crystal; space group; system; method; remark; density of states N(E) averaged over approximately E_F ± 0.2 eV [states/eV per atom]
MgRuRhSi; F-43m; (110) surface, 6.3 Å film; r2SCAN meta-GGA; doubtful; 0.557
NbNiSi; Pnma; (001) surface, 14.0 Å film; DFT (PBEsol); -; 0.789